First-principles data

Q: What does PET-OMat-S (machine-learned potential) give for TiNiCu2 (space group P4/nmm)?
A: The bulk modulus is 147 GPa.

Task: estimate the r2SCAN meta-GGA result for the (110) surface of Ca5RhPd4 (space group P4/mmm) (5.0 Å thick film).
Answer: surface energy 0.8 J/m²

Q: What does DFT (PBEsol) give for Mn3FePt4Ni5 (space group Cm) (remark: not the ground state)?
A: The net magnetic moment is 1.3 μB per atom.

Q: What does r2SCAN meta-GGA give for a neutral Mn vacancy in MnPd3 (space group P63/mmc) (24-atom cell)?
A: The density of states within about 0.4 eV of the Fermi level is 0.775 states/eV per atom, the spin polarisation near the Fermi level is -26.28 %, the net spin moment of the cell is 26.53 μB and the largest spin moment on one atom is 4.295 μB.